Calculated properties

When Ir at the Mg position in MgSe2Zn (P-4m2, no. 115) (ordered alloy, under the most favorable growth conditions for the defect, Δμ_Ir = 0 eV and Δμ_Mg = -2.33 eV relative to the elemental phases) is calculated with r2SCAN+rVV10 with HSE06 band edges (remark: not checked against measurements), the defect formation energy of the +2 charge state for EF at the valence band edge is 0.96 eV, the defect formation energy of the +1 charge state for EF at the valence band edge is 1.49 eV, the defect formation energy of the 0 charge state for EF at the valence band edge is 2.61 eV, the defect formation energy of the -1 charge state for EF at the valence band edge is 5.11 eV, the defect formation energy of the -2 charge state for EF at the valence band edge is 8.07 eV and the defect formation energy E^f for a mid-gap Fermi level is 2.61 eV.